Calculated properties

1. sublimation Zn2(C9H18NO)2(Et)2(s) → Zn2(C9H18NO)2(Et)2(g) (C9H18NO has SMILES CC1(C)CCCC(C)(C)N1[O-]), molecular crystal, space group P-1, 1 formula unit per primitive cell, idealized ordered version of a disordered crystal: rev-vdW-DF2 (remark: this method missed its lab check on differences between like compounds; this functional's sublimation energies depend on the pseudopotentials) E_sub (no ZPE or thermal corrections) 148.0 kJ mol⁻¹, enthalpy of sublimation at 298 K 144.8 kJ mol⁻¹, E_coh (relative to isolated molecules at the in-crystal geometry) 152.4 kJ mol⁻¹, energy of the gas-phase optimised molecule relative to the isolated molecule in its crystal conformation -4.4 kJ mol⁻¹
2. amorphous ternary oxide containing gallium and zinc in a mole ratio of 2 to 1, O atom (bonded to 2 Ga and 1 Zn; 3.93 Å from the defect) at interstitial H (charge -1; as a hydroxyl; nearest metals Zn at 2.4 Å, Ga at 2.4 Å, Ga at 2.4 Å, Zn at 2.5 Å and Ga at 2.6 Å): r2SCAN (remark: not checked against measurements; a learned potential made the glass; metals trap two of the electrons; includes a lasting rearrangement of the glass; without the cell's charged background, about 0.2 eV higher per unit of positive charge; with the core hole its sign may differ) O 1s BE shift (initial state only) vs. mean O BE of the defect-free film -0.37 eV, initial-state oxygen 1s core-electron binding energy minus that of the same atom without the defect 0.06 eV
3. otherwise uncovered (110) surface of InSb, reaction H2(g) + Cl* → H* + HCl(g) (exchange with a surface group; the molecule's H atom bonds to the surface group's Cl atom, and the rest of the molecule stays on the surface) at a surface In atom, with an H-terminated Sb neighbour, 1.80 nm² supercell: rev-vdW-DF2//r²SCAN+rVV10 (remark: not checked against measurements) reactant adsorption energy (negative if bound) -0.07 eV, reaction energy from separated reactants to separated products 1.27 eV, reaction energy ΔE, separated reactants → adsorbed products (before desorption) 0.85 eV, desorption energy of the gaseous product 0.42 eV
4. Au interface diffusion at the Rh(111) ∥ α-Al2O3(0001) CSL interface (Al-terminated), commensurate 3:1 interface supercell, rotated 30°, Al2O3 strained -2.2%/-2.2%: RPBE (remark: the same calculation in r2SCAN missed its lab check; an idealized interface; the cell's two interfaces act on each other across the thin layer) activation energy for diffusion along [-101] (including any defect formation energy) 2.29 eV, activation energy for diffusion along [1-21] (including any defect formation energy) 2.29 eV, activation energy in the easiest direction minus the bulk value -0.90 eV, lowest grain-boundary diffusion activation energy relative to bulk, including the segregation energy -1.19 eV
5. bilayer of a-Al2O3 on top of a-InGa3Zn2O8, O atom (bonded to 1 H at 0.97 Å, 1 Al at 1.81 Å, 1 Ga at 2.13 Å and 1 Zn at 2.22 Å; bonded to the added H; 0.3 Å into the amorphous InGa3Zn2O8 from the interface) at interstitial H (charge +1; 0.9 Å into the amorphous InGa3Zn2O8 from the interface) in a stack: PBEsol ΔSCF on HSE06 geometries (remark: atoms' shifts narrowly missed their lab check; one small model of the interface) core-level shift (CLS) of O 1s from its mean binding energy inside the pristine (defect-free) amorphous InGa3Zn2O8 1.79 eV, initial-state term of the O 1s XPS chemical shift, measured from the mean peak position within the amorphous InGa3Zn2O8 layer of the model without the defect 0.83 eV, screening contribution to the O 1s binding-energy shift with respect to the average inside the a-InGa3Zn2O8 without the defect 0.96 eV
6. nickel interstitial in amorphous Al3O3N, charge q = 0, average of all cells: DD-PBE0 on r²SCAN geometries (remark: not checked against measurements; a learned potential made the glass; a lower path may be missing; an electronic state is unsure) overall barrier to travel 10 Å from the most stable position 2.25 eV
7. surface formed by adsorbing HBr on bare rutile TiO2(110) at an areal density of 7.8 nm⁻², removal of one surface atom as H2O(g), 1.15 nm² supercell: rev-vdW-DF2//r²SCAN+rVV10 (remark: not checked against measurements; a rebuilt layer, which a real surface needn't reach; an upper bound; sensitive to the slab's thickness) ΔE_rem (minimum over sites found, any ligands supplied by the surface) 0.70 eV
8. gas-phase dissociation ScH(NEtMe)2⁺ (rearranged) → Sc(NEtMe)2 + H⁺: ωB97M-V//ωB97X-D3(BJ) (remark: not checked against measurements) fragmentation energy at 0 K 9.57 eV
9. ruthenium (0001) (clean starting surface, added oxygen coverage 1.3 nm⁻²), recoil ejection of O from the surface, topmost O, bonded to 3 Ru atoms of the slab, initial velocity along the outward normal, 0.76 nm² supercell, T = 0 K: r²SCAN+rVV10 on r²SCAN geometries (remark: the same calculation in r2SCAN missed its lab check on differences between elements' cohesive energies) neutral O removal energy at frozen geometry 6.30 eV
10. alpha-Al2O3 in R-3c, #167, interstitial Ru, charge +1, spin 1/2, about Ci symmetry, nucleus: Ru with 6 O at 2.08 to 2.23 Å and 2 Al at 2.23 to 2.24 Å, part of the defect and with the most spin: HSE06 site spin magnetisation (Voronoi-cell integration) 0.767 electrons, site-projected net spin of s character (PAW sphere) 0.006 electrons, net p-electron spin within the atom's projector augmented-wave sphere -0.001 electrons, d-projected spin magnetization within the atom's PAW sphere 0.755 electrons
11. homogeneous gas-phase protolytic reaction between Ir(NH2)F5 and NH3 producing Ir(NH2)2F4 and HF: r²SCAN-D4 on a saddle from the learned potential OrbMol-v2 (remark: not checked against measurements; DFT didn't confirm this saddle; strong spin-orbit coupling is left out) transition-state electronic energy relative to the separated reactants (quartet path, step 1 of 2) 95.9 kJ/mol, transition-state electronic energy relative to the separated reactants (quartet path, step 2 of 2) -3.2 kJ/mol
12. SiO2(101) (α-cristobalite, 4.9 single silanols/nm²), band of the bend of SH bonded to Mo (one mode per cell) at the reacting site after the step O-MoCl4* + H2S → O-MoCl3(SH)* + HCl (earlier: MoCl5 binds at O-H and loses Cl as HCl), 1.6 nm² surface cell: PBEsol (remark: such values missed their lab check in r2SCAN+rVV10; the product may have lower forms) harmonic vibrational wavenumber ν̃ 687 1/cm
13. bixbyite In2O3 in Ia-3, Be on In's site, charge +1, spin 1, on the In site with 6 O at a mean 2.19 Å, about C1 symmetry, nucleus: O with 3 In at 2.14 to 2.27 Å, with the most spin, mean of 2 alike: r²SCAN on HSE06 geometries (remark: a lower, rearranged state exists; in a test radical the isotropic part was over 25% off the all-electron value) ¹⁷O isotropic hyperfine coupling constant -46.5 MHz, anisotropic part b of the ¹⁷O hyperfine interaction (A∥ = a_iso + 2b) -57.1 MHz
14. alpha-quartz GeO2, pair made of Si incorporated on the Ge sublattice and Si incorporated on the Ge sublattice, charge 0, C1 symmetry, local vibrational mode: the 12th highest of 16, in a phonon gap: r2SCAN (remark: its lab check passed, but had no case like this) harmonic isotope shift for ²⁸Si → ³⁰Si at both Si atoms of the defect -2.4 1/cm
15. reaction Co(acac)2* → Co(CH3C(O)CHC(CH2)O)(acac)* + H* on Co/Si-terminated CoSi(100) precovered with 6.4 Cl per nm², 1.56 nm² cell, acac: acetylacetonate: harmonic transition-state theory on r²SCAN+rVV10//rev-vdW-DF2 (remark: the same calculation in rev-vdW-DF2 missed its lab check on clean surfaces' barriers; the energy of spin polarization is rev-vdW-DF2's; the slab's lower magnetic state isn't used; may be too fast, as any rise to the separated fragments isn't counted; may be off by tenths of an eV, from the treatment of spin; may be bound too weakly, as this method favours another spin) base-10 logarithm of the forward reaction rate constant in s⁻¹ at 200 °C -1.4, base-10 logarithm of the forward reaction rate constant in s⁻¹ at 300 °C 0.8, base-10 logarithm of the forward reaction rate constant in s⁻¹ at 400 °C 2.4
16. amorphous ternary oxide containing indium and zinc in a mole ratio of 1 to 5, O atom (bonded to 3 Zn; 2.91 Å from the defect) at interstitial H (charge -1; as H on metal; nearest metals Zn at 1.7 Å, Zn at 1.7 Å, Zn at 2.1 Å, Zn at 2.6 Å and In at 3.1 Å): LAK on r²SCAN geometries (remark: such values missed their lab check; a learned potential made the glass; usually not the lowest form at this charge) ¹⁷O quadrupolar coupling constant C_Q 4.24 MHz
17. SiO2/4H-SiC (polar faces), added B atom (bonded to 3 C at 1.64 to 1.66 Å; 1.2 Å into the 4H-SiC from the interface at the Si face (0001) of 4H-SiC) at a Si dangling bond (backed by three C) with B in place of the Si (charge 0; 1.2 Å into the 4H-SiC from the interface at the Si face (0001) of 4H-SiC) in a stack: r²SCAN ΔSCF on HSE06 geometries (remark: atoms' shifts narrowly missed their lab check; one small model of the interface) B 1s XPS peak position in binding energy (4H-SiC VBM at zero, calibrated to one measured peak) 189.16 eV
18. homogeneous gas-phase protolytic reaction between ZrCl3I and HI producing ZrCl2I2 and HCl: ωB97M-V//ωB97X-D3(BJ) (remark: this method missed its lab check on transition metals' reaction enthalpies) enthalpy of reaction at 298 K 16.5 kJ mol⁻¹, Gibbs free energy of reaction at 100 °C and 1 bar 17.4 kJ mol⁻¹, Gibbs free energy of reaction at 200 °C and 1 bar 17.9 kJ mol⁻¹, Gibbs free energy of reaction at 300 °C and 1 bar 18.5 kJ mol⁻¹, Gibbs free energy of reaction at 400 °C and 1 bar 19.1 kJ mol⁻¹
19. B1 MgO, Ni incorporated on the Mg sublattice, overall spin moment 1 μB when the defect charge is +1, 2 μB when it is 0: r2SCAN (remark: such energies were too low in their lab check) vertical emission energy for radiative electron capture at charge state +1 3.61 eV, vertical excitation energy from the VBM to the defect level, initial charge state +1 2.09 eV
20. two-layer PtSSe on SnS2 heterostructure in the AbC AcB stacking, with Se-Pt-S sequence from the bottom in the top layer, site letters run upward, cations lowercase and anions uppercase, layers constrained to equal in-plane lattice constants: LDA (remark: not checked against measurements) theoretical band gap 0.53 eV
21. dissociation of adsorbed CH3Br into adsorbed CH3 and adsorbed Br on the Si-terminated (021) surface of ZrSi2 (c < a < b setting): rev-vdW-DF2 (remark: not checked against measurements) surface reaction energy ΔE, each adsorbate in its own cell -2.33 eV
22. second intermediate in the cleavage of the Si–Ge bond of the SiGe cluster model SiH2(GeH3)-GeH3 by HF2⁻ in aqueous solution, 4 further explicit waters, etchant at 1 mol/L, associative path; at this point: with the bond broken and a new group on the center: ωB97M-V/SMD//B3LYP-D4 Wiberg bond index (WBI) for the Si-Ge bond to the departing group 0.07, central Si atomic charge (IAO) 0.87 e, IAO charge q(Ge) of the leaving atom -0.31 e, Wiberg bond index (WBI) for the new Si-F bond 0.53
23. vapor-phase oxidative addition (OA) step CoH(PF3)3 + CH4 → CoH2(CH3)(PF3)3: ωB97X-D3(BJ) (remark: the path may end in a higher isomer of the product) C–H distance in the product (broken bond) 3.53 Å, Mayer bond order (MBO) of the cleaved C–H bond in the product 0.06, Co-C distance in the product (new bond) 2.04 Å, Mayer's bond order for the new cobalt-carbon bond in the reaction product 0.76, Co-H distance in the product (new bond) 1.49 Å, Mayer's bond order for the new cobalt-hydrogen bond in the reaction product 0.70
24. cluster of 4 zinc atoms on an octahedrally coordinated (1T) SnS2 monolayer, no chemical reaction with the support: PBEsol (remark: the same calculation in r2SCAN+rVV10 missed its lab check; the flat form isn't level) energy of the heaped or upright form relative to the flat-lying form 0.18 eV